RPBE gives interstitial nitrogen at the commensurate interface between Al3Sc(111) and the titanium-terminated TiN(111) surface (solute coverage 1 atom per 0.87 nm², 1:4 coincidence cell, 0° rotation, TiN strained -3.4% and -3.4%) (remark: the same calculation in r2SCAN missed its lab check; an idealized interface, with no sites tried inside the TiN; the conductor would break within itself first) a Rice-Wang change in the work of separation per solute atom (negative if embrittling) (solute on the TiN fracture surface) of -1.07 eV.

RPBE gives interstitial H at the metastable form of the coincidence interface of Al-terminated θ-CuAl2(001) with Ta-terminated WC-type TaN(0001) (solute coverage 1 atom per 1.08 nm², 3:15 coincidence cell, 15° rotation, TaN strained 0.1% and -3.7%) (remark: the same calculation in r2SCAN missed its lab check; an idealized interface, with no sites tried inside the TaN; the clean interface may be only metastable; the fracture surfaces are metastable; the conductor would break within itself first) a Rice-Wang change in the work of separation per solute atom (negative if embrittling) (solute on the TaN fracture surface) of -1.29 eV.

RPBE predicts that Al substituting for Si at the coincidence interface of B20 CoSi(001) with Ti-terminated TiN(111) (solute coverage 1 atom per 1.15 nm², 6:15 coincidence cell, 0° rotation, TiN strained 1.5% and -2.4%) (remark: the same calculation in r2SCAN missed its lab check; an idealized interface, with no sites tried inside the TiN; the interface was relaxed in a higher electronic state; the conductor would break within itself first) has a Rice-Wang change in the work of separation per solute atom (negative if embrittling) (solute on the CoSi fracture surface) of 0.17 eV.

DFT (r2SCAN) predicts that S-for-Si substitution at the fluorite CoSi2 Σ3 (112)[1-10] STGB (Γ = 1/1.04 atoms/nm²) (remark: not checked against measurements; may not be fully relaxed; the fracture surfaces are metastable) has a Rice-Wang change in the work of separation per solute atom (negative if embrittling) (solute at its most stable site on either fracture surface) of -1.77 eV, a change in the work of separation per area (solute at its most stable site on either fracture surface) of -0.27 J/m² and a free-surface segregation energy from a substitutional site in bulk CoSi2 (negative if bound) (solute at its most stable site on either fracture surface) of -1.99 eV.

RPBE gives Pd segregant at the Σ3 (111)[1-10] STGB in bcc Mo (Γ = 1/0.69 atoms/nm²) (remark: only its sign in r2SCAN was checked against measurements) a Rice-Wang change in the work of separation per solute atom (negative if embrittling) (solute at its most stable site on either fracture surface) of -0.51 eV.

DFT (r2SCAN) gives Cl substituting for Si at the coincidence interface of C54 TiSi2(001) with Ti-terminated TiN(111) (one solute atom per 1.38 nm², matched at 7:19 surface cells, rotated by 4.2°, TiN strained by -3.1% and -3.6%, with a the shortest axis and c the longest) (remark: this method missed its lab check; an idealized interface, with no sites tried inside the TiN; may not be fully relaxed; the host has moments that may be an artifact; the interface was relaxed in a higher electronic state; the fracture surfaces are metastable; the conductor would break within itself first) a Rice-Wang change in the work of separation per solute atom (negative if embrittling) (solute on the TiSi2 fracture surface) of -1.60 eV and a change in the work of separation per area (solute on the TiSi2 fracture surface) of -0.19 J/m².

DFT (PBEsol) gives Al segregant at the coincidence interface between Mo(110) and β-Si3N4(0001) (solute coverage 1 atom per 1.05 nm², 15:2 coincidence cell, 19.5° rotation, Si3N4 strained 3.6% and 1.5%) (remark: the same calculation in r2SCAN missed its lab check; an idealized interface, with no sites tried inside the Si3N4; the fracture surfaces are metastable; includes a transfer of charge that parted faces wouldn't have) a Rice-Wang change in the work of separation per solute atom (negative if embrittling) (solute on the Si3N4 fracture surface) of -2.50 eV.

RPBE gives Ge at the coincidence-site interface joining Mo(001) to TiN(001) (solute coverage 1 atom per 0.79 nm², 8:9 coincidence cell, 45° rotation, TiN strained -0.7% and -0.7%) (remark: the same calculation in r2SCAN missed its lab check; an idealized interface, with no sites tried inside the TiN) a Rice-Wang change in the work of separation per solute atom (negative if embrittling) (solute on the Mo fracture surface) of -0.69 eV.